DFT results

r²SCAN predicts that the point defect Se_Br (next to 3 Mn) in MnFeBr₄ (R3̄m) (1 in every 16 substituted) has a spin polarisation in the vicinity of the Fermi level of -29.59 %, a net spin magnetic moment per cell of 35.29 μ_B and a max. atomic spin moment m_s of 4.586 μ_B.

HSE gives the neutral point defect V_As (site 1 of 2) in YScAs₂O₈ (I4̄m2) (36-atom supercell, referenced to the pure elements) (remark: doubtful: it includes the strain energy of another functional's geometry) an E_form of 12.8 eV.

r²SCAN gives the (100) surface of MoNi₈ (I4/mmm) (7.4-Å-thick slab) (remark: doubtful: it includes the strain energy of another functional's geometry) a surface energy γ of 2.4 J m⁻².

HSE gives Cd₂Sn₂PAs₃ (C2) a cell volume per atom of 28 Å³ per atom.

GGA-PBEsol predicts that a slab model of the (112̄0) surface of BaSrF₂ (approximately 9 Å thick, indexed in the ordered unit cell, with Mg on the outermost Ba sites) has a near-Fermi-level density of states (DOS, window half-width ≈ 0.2 eV) of 0.403 states/eV per atom.

HSE gives the point defect Se_Te in SnTe₂ (C2/m) (1 in every 16 substituted) (remark: doubtful: it includes the strain energy of another functional's geometry) a substitutional energy of -0.2 eV.

SCAN+rVV10 gives the neutral point defect V_W in WZn₆ (Fm3̄m) (calculated in a cell of 28 atoms) a near-Fermi-level density of states (DOS, window half-width ≈ 0.4 eV) of 0.278 states/eV per atom.

DFT-LDA gives the (100) surface of Pu₂Rh₂In (P4/mbm) (11.1-Å-thick slab) a net magnetic moment μ of 2.0 Bohr magnetons per atom.

r²SCAN+rVV10 predicts that a sheet of GeSeTe (P3m1) (2 layers) has a near-Fermi-level density of states (DOS, window half-width ≈ 0.2 eV) of 0.507 states/eV per atom.

r²SCAN predicts that the point defect Au_Ag (next to 10 Ag) in ScAg₅ (P4/mmm) (1 in every 20 substituted) has a substitutional energy of -0.2 eV.

PET-OMAD-S (machine-learned potential) predicts that Li₂YLuS₄ (I4̄m2) has a ΔH_f of -1.8 eV/atom.

PET-OMat-S (machine-learned potential) gives the point defect Ga_Ni in L12 Ni₃Fe (1 in every 24 substituted) a substitutional energy of -0.4 eV.

GGA-PBEsol predicts that the (010) surface of Ag₂SiTe₃ (Imm2) (6.5-Å-thick slab) has an E_vac − E_F of 4.7 eV.

MACE-MPA-0 (machine-learned potential) gives the point defect Al_Si (site 10 of 10) in SnSi₁₀C (Pm) (1 in every 40 substituted) a substitutional energy of 0.6 eV.

MS-PBEl gives the neutral point defect Nᵢ in ScZr₆N₈ (Fm3̄m) (30-atom supercell, referenced to the pure elements) (remark: doubtful: it includes the strain energy of another functional's geometry) an E_form of 3.5 eV.

GGA-PBEsol gives Mg₃Y₃PdGa₂ (P31m) a near-Fermi-level density of states (DOS, window half-width ≈ 0.4 eV) of 0.738 states/eV per atom.